| Formula | Space group | System | Method | Remark | Result |
|---|---|---|---|---|---|
| Hf2ZrS3Se3 | P31m | 2D sheet, 2-layer stack | DFT (r2SCAN) | - | reciprocal of the direction-averaged inverse hole effective mass 0.229 m_0 |
| KAg3ZrSe4 (potassium silver zirconium selenide) | P-43m | - | DFT (r2SCAN) | - | reciprocal of the direction-averaged inverse hole effective mass 0.712 m_0; Voigt–Reuss–Hill shear modulus 3.49 GPa; E_Hill 10.08 GPa; elastic stiffness constant C11 48.16 GPa; elastic stiffness constant C12 22.73 GPa; elastic stiffness constant C44 0.86 GPa |
| scheelite-type ScVO4 | I41/a | - | DFT (PBEsol) | doubtful | reciprocal of the direction-averaged inverse hole effective mass 1.744 m_0 |
| InAlPSb | Cc | - | PBEsol+D3(BJ) | - | reciprocal of the direction-averaged inverse hole effective mass 0.146 m_0 |
| CdMn2Br6 (cadmium manganese bromide) | C2/m | - | TM | doubtful | reciprocal of the direction-averaged inverse hole effective mass 1.892 m_0 |
| ordered In0.375Ga0.125Al0.5As | Pm | - | DFT (PBEsol) | - | reciprocal of the direction-averaged inverse hole effective mass 0.118 m_0 |
| ZnSiO3 | Ibam | - | PBEsol+D3 | doubtful: the cells may differ in a second way, such as a distortion that only some of them made, so their differences needn't come from the stated change | reciprocal of the direction-averaged inverse hole effective mass 1.619 m_0 |
| BaCa2Br6 (barium calcium bromide) | P-31m | - | r²SCAN+D3(BJ)+SOC | - | reciprocal of the direction-averaged inverse hole effective mass 1.444 m_0 |
| Pb5S2I6 | C2/m | - | r²SCAN+rVV10 | - | reciprocal of the direction-averaged inverse hole effective mass 0.769 m_0 |
| ordered Cd0.75Zn0.25S0.75Te0.25 | Cm | - | DFT (PBEsol) | doubtful: the gap is so narrow that the bands may be inverted | reciprocal of the direction-averaged inverse hole effective mass 0.194 m_0 |
| Rb3Na2AuSb2 (rubidium sodium gold antimonide) | R-3m | - | DFT (r2SCAN) | - | reciprocal of the direction-averaged inverse hole effective mass 0.549 m_0 |
| ordered Zn0.75Hg0.25S | P63mc | - | DFT (r2SCAN) | - | reciprocal of the direction-averaged inverse hole effective mass 0.413 m_0; enthalpy of mixing ΔH_mix from the P63mc end members ZnS and HgS 11.63 meV atom⁻¹ |